r2SCAN gives interstitial N (N_i) in Si (Cs-symmetric defect, net charge 0) a mean distance from N to 3 Si neighbours (for the defect's N, 64-site cell, one k-point) of 1.753 Å and a net spin moment of 1 μB.
HSE06 gives a Ru-on-Mo substitution (Ru_Mo) in rhombohedral MoS2 (remark: a lower state may be missing) a lowest stable charge of -1 e.
HSE06-D3(BJ)//r2SCAN+rVV10 with a CCSD(T) cluster correction gives the etch step (*O)Si(OH)3 + H2O(g) + H2O(g) → *OH + H2O(g) + Si(OH)4(g) (H2O breaking the last Si-O back bond, with a second H2O as the proton's relay; once the site has reacted with 1 H2O) on α-quartz SiO2(0001) with a silanol number of 9.7 OH/nm² (all geminal) (1.44 nm² surface cell) (remark: not checked against measurements; a better way to the gas may need less) a desorption energy of both gaseous products of 2.13 eV.
r2SCAN+rVV10 predicts that the reaction [C4H10O3Si]H* + Hf(NMe2)4 → [C4H10O3Si]Hf(NMe2)3* + HNMe2 (Hf(NMe2)4 = tetrakis(dimethylamido)hafnium) at a full inhibitor layer of butyltrihydroxysilane (bound by Si(nBu)(OH)3 + NH2* → SiC4H11O3* + NH3; 3.4 per nm²), less one molecule per cell, on a-Si3N4 with 4.3 NH2/nm² and 4.3 NH/nm² (1.16 nm² supercell) (remark: not checked against measurements; its edge-sharing tetrahedra may be unusually reactive; one patch of a glass that a learned potential made; the reference layer relaxed to a lower form; the slab has a lower form) has a reaction energy (from the separated reactants to the adsorbed products) of -1.92 eV.
PBEsol on r2SCAN geometries gives the model's only O atom bonded to three W and two Hf in the amorphous HfO2 in a stack of a-HfO2 with W(110) top and bottom electrodes (remark: atoms' shifts narrowly missed their lab check; one small model of the interface; the stack has a lower, rebuilt form; the shift's zero is unsure by a few tenths of an eV) an initial-state O 1s binding-energy shift (relative to the mean line 3 to 5.5 Å from the metal in the amorphous HfO2) of 1.33 eV.
a mean-field microkinetic model on optB88-vdW//rev-vdW-DF2 (worse than guessing on published processes) predicts that thermal ALD of CoAl on Al/Co-terminated CoAl(110) from CoH(PF3)4, then AlH3(N(CH3)3) (doses: 10 Pa for 2 s then 100 Pa for 10 s, with 5 s purges) (remark: this model missed its lab check; growth from the precursor alone may be false; the cycles deposit an excess of the co-reactant's metal, with solid C favoured; the co-reactant alone keeps depositing its own metal) has a net Al growth per cycle (200 °C) of 120000 atoms/nm², a net Co growth per cycle (200 °C) of 0.017 atoms/nm², a net Al growth per cycle (400 °C) of 1.1e+07 atoms/nm² and a net Co growth per cycle (400 °C) of 0.12 atoms/nm².
PBEsol gives an individual Ru atom on the (100) surface of Pt (remark: the same calculation in r2SCAN+rVV10 missed its lab check on metal adatoms) an adsorption energy from the free atom (negative if bound) of -6.360 eV.
LAK on r2SCAN geometries predicts that an O atom (bonded to 2 In and 1 Zn; to 3 In and 1 Zn without the defect; 2.69 Å from the defect) at interstitial H (charge -1; as a hydroxyl; nearest metals Zn at 2.3 Å, Zn at 2.5 Å, Zn at 2.7 Å, In at 2.7 Å and In at 2.8 Å) in amorphous In-Ga-Zn-O (In:Ga:Zn = 4:2:3) (remark: such values missed their lab check; a learned potential made the glass; it may ionize in a larger cell; metals trap two of the electrons, and in HSE06 such forms are almost never as stable as charge +1) has a quadrupole coupling C_Q of ¹⁷O of 2.26 MHz.